Formula & Symmetry & Case & Theory & Remark & Result \\
\hline
beta-indium monoselenide & - & two-dimensional crystal, 2 layers thick & PBE+D3(BJ) & - & orientationally averaged effective hole mass (harmonic average) 2.364 m₀ \\
orthorhombic TiZrSrBaO$_{6}$ & Pmmm & - & r2SCAN & - & orientationally averaged effective hole mass (harmonic average) 1.387 m₀ \\
WMoTe4 & C2/m & - & PBEsol & doubtful & orientationally averaged effective hole mass (harmonic average) 0.599 m₀ \\
In2AlGaO6 & Cm & - & LDA & doubtful & orientationally averaged effective hole mass (harmonic average) 1.977 m₀ \\
Na4CuPdF8 & P-1 & - & r2SCAN & doubtful & orientationally averaged effective hole mass (harmonic average) 2.768 m₀ \\
tetragonal ordered Al$_{0.5}$In$_{0.5}$P & P$\bar{4}$m2 & - & PBEsol & - & orientationally averaged effective hole mass (harmonic average) 0.244 m₀; modulus of rigidity (Hill average) 38.18 GPa; modulus of elasticity (Hill average) 98.22 GPa; alloy formation enthalpy from the F$\bar{4}$3m parent compounds AlP and InP 10.88 meV/atom; polycrystalline Poisson's ratio ν (Hill average) 0.286; polycrystalline P-wave velocity 5.857 km/s \\
hexagonal GeO$_{2}$ (germanium dioxide) & P6$_{3}$22 & - & PBE & - & orientationally averaged effective hole mass (harmonic average) 2.523 m₀ \\
MgGeO3 & C2/m & - & TPSS & doubtful & orientationally averaged effective hole mass (harmonic average) 2.829 m₀ \\
trigonal HfSSe & P3m1 & - & r2SCAN & - & orientationally averaged effective hole mass (harmonic average) 0.332 m₀ \\
SnZnSe2 & R3m & sheet, 2 layers & r2SCAN+D3(BJ) & - & orientationally averaged effective hole mass (harmonic average) 0.255 m₀ \\
tetragonal ScNbO$_{4}$ (scandium niobate) & I$\bar{4}$m2 & - & PBE & doubtful & orientationally averaged effective hole mass (harmonic average) 2.099 m₀ \\
3R-molybdenum disulfide & - & two-dimensional crystal, layer count 1 & non-SCC DFTB+LJ (tight binding) & - & orientationally averaged effective hole mass (harmonic average) 0.820 m₀ \\
trigonal ZrAsBr & P3m1 & - & optB88-vdW & doubtful & orientationally averaged effective hole mass (harmonic average) 1.278 m₀ \\
tetragonal Lu$_{2}$Si$_{4}$TaNbO$_{16}$ & P$\bar{4}$m2 & - & PBEsol & - & orientationally averaged effective hole mass (harmonic average) 2.362 m₀; modulus of rigidity (Hill average) 105.1 GPa; modulus of elasticity (Hill average) 272.5 GPa; alloy formation enthalpy from the I$\bar{4}$m2 parent compounds LuSi$_{2}$NbO$_{8}$ and LuSi$_{2}$TaO$_{8}$ -0.002 meV/atom; polycrystalline Poisson's ratio ν (Hill average) 0.297; polycrystalline P-wave velocity 7.537 km/s \\
hexagonal BN (boron nitride) & P$\bar{6}$m2 & two-dimensional crystal, layer count 1 & PW91 & - & orientationally averaged effective hole mass (harmonic average) 0.646 m₀ \\
CdInGaO4 & Imma & - & revPBE+D3(BJ) & doubtful & orientationally averaged effective hole mass (harmonic average) 1.444 m₀ \\
copper(I) iodide-V & - & two-dimensional crystal, layer count 1 & GLLB-SC & doubtful & orientationally averaged effective hole mass (harmonic average) 0.640 m₀ \\
monoclinic ordered Cd$_{0.5}$Mg$_{0.5}$Cl$_{2}$ & C2/m & - & PBE+D3(BJ) & - & orientationally averaged effective hole mass (harmonic average) 1.507 m₀ \\
monoclinic ordered W$_{0.25}$Mo$_{0.75}$O$_{3}$ & Cm & two-dimensional crystal, 2 layers thick & rev-vdW-DF2 & - & orientationally averaged effective hole mass (harmonic average) 1.218 m₀ \\
Sb8Se3S9 & Pm & - & PBE+D3(BJ) & - & orientationally averaged effective hole mass (harmonic average) 0.910 m₀; alloy formation enthalpy from the Pnma parent compounds Sb$_{2}$Se$_{3}$ and Sb$_{2}$S$_{3}$ 1.980 meV/atom \\
rhombohedral Ag$_{6}$AsPS$_{6}$ & R3 & - & PBEsol & - & orientationally averaged effective hole mass (harmonic average) 0.515 m₀ \\
rhombohedral Ga$_{3}$AlIn$_{2}$Sc$_{2}$O$_{12}$ & R3 & - & PBE & - & orientationally averaged effective hole mass (harmonic average) 4.856 m₀; alloy formation enthalpy from the R3 parent compounds ScInAl$_{2}$O$_{6}$ and ScInGa$_{2}$O$_{6}$ 4.974 meV/atom \\
MgZnGeSiN4 & P1 & - & PBE & - & orientationally averaged effective hole mass (harmonic average) 1.317 m₀; alloy formation enthalpy from the Pc parent compounds Mg$_{2}$GeSiN$_{4}$ and Zn$_{2}$GeSiN$_{4}$ -3.688 meV/atom \\
orthorhombic SnGeSSe & Pmc2$_{1}$ & two-dimensional crystal, layer count 1 & LDA & - & orientationally averaged effective hole mass (harmonic average) 0.343 m₀ \\
Hg2Mg3ZnSe6 & P1 & - & PBEsol & - & orientationally averaged effective hole mass (harmonic average) 0.270 m₀; alloy formation enthalpy from the Imm2 parent compounds HgZn$_{2}$Se$_{3}$ and HgMg$_{2}$Se$_{3}$ 3.798 meV/atom \\
cubic ordered AlAs$_{0.75}$P$_{0.25}$ & P$\bar{4}$3m & - & LAK & - & orientationally averaged effective hole mass (harmonic average) 0.306 m₀; highest Γ-point phonon frequency of the simulation cell 403.7 1/cm; alloy formation enthalpy from the F$\bar{4}$3m parent compounds AlAs and AlP 7.540 meV/atom \\
orthorhombic HfInCuO$_{4}$ & Imma & - & vdW-DF-cx & - & orientationally averaged effective hole mass (harmonic average) 1.940 m₀ \\
tetragonal ZrAs$_{2}$S$_{6}$ & P4$_{2}$/m & - & PBEsol & - & orientationally averaged effective hole mass (harmonic average) 0.877 m₀ \\
rhombohedral Sb$_{2}$S$_{3}$ (antimony trisulfide) & R$\bar{3}$m & - & SCAN & - & orientationally averaged effective hole mass (harmonic average) 0.244 m₀ \\
tetragonal ordered Hf$_{0.5}$Zr$_{0.5}$O$_{2}$ & I$\bar{4}$m2 & - & GLLB-SC & - & orientationally averaged effective hole mass (harmonic average) 1.312 m₀ \\
tetragonal ordered Ga$_{0.2}$Al$_{0.8}$P & I$\bar{4}$ & - & PBE+D3(BJ) & - & orientationally averaged effective hole mass (harmonic average) 0.324 m₀ \\
rhombohedral BiAgPCl & R3m & - & rev-vdW-DF2 & - & orientationally averaged effective hole mass (harmonic average) 0.480 m₀ \\